Calculated properties

benzene adsorbed on bare Si(100), with buckled dimers (p(2×2)), 0.85 intact molecules per nm² by RPBE-D3//r2SCAN+rVV10 (remark: the same calculation in r2SCAN+rVV10 missed its lab check) → adsorption energy (negative if bound) -0.97 eV
adsorbed NH3 on fluorinated monoclinic-phase HfO2(001) with a bridging F density of 7.6 nm⁻², 0.95 intact molecules per nm² by ωB97M-V//r2SCAN+rVV10 (remark: not checked against measurements; one of several forms of this termination; the surface is metastable, as it has a lower form) → adsorption energy (negative if bound) -1.59 eV
MeCHO adsorbed on amorphous SiO2 with 4.1 OH per nm², 0.69 intact molecules per nm² by ωB97M-V//r2SCAN+rVV10 (remark: the same calculation in r2SCAN+rVV10 missed its lab check; one small patch, and a learned potential made the glass; the surface is metastable, as it has a lower form; at best metastable, as a reacted form is lower in r2SCAN+rVV10) → adsorption energy (negative if bound) -0.96 eV
Ru(EtCp)(dmpd) adsorbed on Ru(10-11), dmpd: 2,4-dimethylpentadienyl by rev-vdW-DF2 (remark: this method missed its lab check) → adsorption energy (negative if bound) -1.80 eV, formation energy (against Ru(s), CH4(g) and H2(g)) 12.33 eV
WO2Cl2/hydroxylated α-Al2O3(0001), bridging OH density 15.3 nm⁻², 0.73 intact molecules per nm² by rev-vdW-DF2//r2SCAN+rVV10 (remark: not checked against measurements; a bond of the surface opens) → adsorption energy (negative if bound) -1.04 eV
Al(CH3CH(CH2)CH3)2(CH3) adsorbed on Al-terminated Al3Ti(110) by r2SCAN+rVV10//rev-vdW-DF2 (remark: the same calculation in rev-vdW-DF2 missed its lab check; some starts fell apart, so it may be short-lived) → adsorption energy (negative if bound) -1.11 eV, formation energy (against Al(s), CH4(g) and H2(g)) 5.48 eV
SiMe3(NMe2) adsorbed on fluorinated bixbyite Y2O3(111), with 3.1 bridging F per nm², 0.52 intact molecules per nm² by ωB97M-V//r2SCAN+rVV10 (remark: not checked against measurements) → adsorption energy (negative if bound) -1.28 eV
ZrCl4 on the bare tungsten (110) surface, 0.88 intact molecules per nm² by RPA@PBEsol//r2SCAN+rVV10 (remark: not checked against measurements; the RPA's k-mesh may be too coarse; partly dissociated, with a bond stretched by over 18%) → adsorption energy (negative if bound) -3.05 eV
Al(CH3CH(CH2)CH3)I2 on the Al/Sc-terminated Al3Sc(111) surface by optB88-vdW//rev-vdW-DF2 (remark: the same calculation in rev-vdW-DF2 missed its lab check; some starts fell apart, so it may be short-lived) → adsorption energy (negative if bound) -2.49 eV, formation energy (against Al(s), CH4(g), HI(g) and H2(g)) -2.11 eV
SiCl4 adsorbed on bare monoclinic WO3(001), coverage 0.92 per nm², intact by RPBE-D3//r2SCAN+rVV10 (remark: not checked against measurements) → adsorption energy (negative if bound) -0.44 eV
AlMe2Cl adsorbed on β-Si3N4(0001) with 6.0 F and 6.0 NH per nm², 0.67 intact molecules per nm² by r2SCAN+rVV10 (remark: not checked against measurements; counts from the monomer, though the vapour can be largely dimers) → adsorption energy (negative if bound) -0.90 eV
SiF2I2 on the Si-terminated (111) surface of NiSi2 by RPBE//rev-vdW-DF2 (remark: the same calculation in rev-vdW-DF2 missed its lab check) → adsorption energy (negative if bound) 0.24 eV, formation energy (against HF(g), SiH4(g), HI(g) and H2(g)) -3.13 eV